| Crystal | Symmetry | Method | E_f [eV/atom] |
|---|---|---|---|
| strontium silver germanide (SrAg3Ge) | P4/nmm, no. 129 | r2SCAN | -0.26 |
| Y2Zn3Sn | Fmmm | r2SCAN | -0.55 |
| potassium copper selenide (KCu3Se2) | C2/m, no. 12 | r2SCAN | -0.52 |
| La2Zn4In3Al intermetallic | P-4m2, no. 115 | r2SCAN | -0.47 |
| UCsH2Cl8 | P-1, no. 2 | r2SCAN+rVV10 | -1.66 |
| Zr2Au2In intermetallic | P4/mbm, no. 127 | r2SCAN | -0.57 |
| calcium palladium oxide (CaPdO3) | Cmcm, no. 63 | r2SCAN | -1.68 |
| NaLiPr2Te4 | P2/m | r2SCAN+rVV10 | -1.54 |
| Fe2BaAsN2 | P2_1/m, no. 11 | r2SCAN | -0.49 |
| Tl2TiGe3O9 | P63/m | r2SCAN | -1.93 |
| Ba3Sr7Ca2 | P2/m | r2SCAN | 0.05 |
| actinium platinum gallium silicide (Ac2Pt3GaSi4) | P-4m2, no. 115 | r2SCAN | -1.00 |
| calcium silver copper fluoride (Ca2AgCuF8) | P-1, no. 2 | r2SCAN | -2.89 |
| sodium barium aluminum sulfide (NaBaAlS3) | Pnma, no. 62 | r2SCAN | -1.80 |
| manganese chromium sulfide (MnCrS4) | P2/m, no. 10 | r2SCAN+rVV10 | -0.78 |
| Hf4Fe2In5 intermetallic | P2/m, no. 10 | r2SCAN | -0.25 |
| sodium manganese vanadium selenide (Na2Mn2VSe4) | C2/m, no. 12 | r2SCAN | -1.09 |
| La8CoRh2Cu | P2/m | r2SCAN | -0.27 |
| LuIr3B2 | P6/mmm | r2SCAN | -0.73 |
| lanthanum nickel indium silicide (La2Ni3InSi4) | P-4m2, no. 115 | r2SCAN | -0.69 |
| lead niobium oxide (Pb3Nb4O13) | R3m, no. 160 | r2SCAN | -2.48 |
| K2Hg2HfI6 | C2/m | r2SCAN+rVV10 | -1.00 |
| Au5ZnSn intermetallic | P4/mmm, no. 123 | r2SCAN | -0.01 |
| Rh2BaGeP | I4mm, no. 107 | r2SCAN | -0.99 |
| silver tin selenide (Ag3Sn3Se8) | R-3m, no. 166 | r2SCAN+rVV10 | -0.30 |
| PuPoO4 | I4_1/amd, no. 141 | r2SCAN+U | -2.36 |
| MoScO4F | C2/m, no. 12 | r2SCAN | -2.95 |
| Ir2NbGa intermetallic | I4/mmm, no. 139 | r2SCAN | -0.62 |
| CsHIF | Cm | r2SCAN+rVV10 | -1.74 |
| Li2LaPuSe4 | P2/m | r2SCAN+rVV10 | -1.84 |
| La2Ir2Zn intermetallic | Immm, no. 71 | r2SCAN | -0.72 |
| TiPdCd intermetallic | P4/nmm, no. 129 | r2SCAN | -0.42 |